- tetragonal Ni7Pd2Fe2Mn [P-4m2], platinum atom occupying a palladium lattice site (PtPd), 1/8 substitution: r2SCAN+rVV10 (remark: doubtful: it includes the strain energy of another functional's geometry) substitutional energy -0.6 eV
- orthorhombic CoHfSi2 [Cmcm], (100) face, 9.3 Å thick layer: r2SCAN+rVV10 work function φ 4.6 eV
- CsPb2F5 [I4/mmm], Cl substituting for F (4-fold site), 1 in 20: LDA calculated largest gap near EF 3.325 eV, calculated E_gap (HOMO-LUMO) 3.325 eV
- cubic ZnNiRuSc [F-43m], lanthanum atom occupying a scandium lattice site (LaSc), 1/8 substitution: r2SCAN+SOC (remark: doubtful: it includes the strain energy of another functional's geometry) substitutional energy 1.6 eV
- orthorhombic OsNaO3 [Pnma]: r²SCAN mean atomic volume 11 Å^3/atom
- Ti3CrN4 [Pmmm], neutral Ti vacancy (site 1 of 2), 32-atom cell: r²SCAN mean radial displacement of the defect's first coordination shell (positive outward) 0.053 Å, largest displacement magnitude among host-lattice atoms 0.091 Å
- monoclinic ordered Cd0.6Hg0.4Te [Cm], neutral mercury vacancy (VHg) (site 1 of 2), 30-atom cell, chemical potentials of the pure elements: r²SCAN (remark: doubtful) defect formation enthalpy ΔHf 1.9 eV
- orthorhombic Zn3LaGe [Fmm2]: r²SCAN mean atomic volume 19 Å^3/atom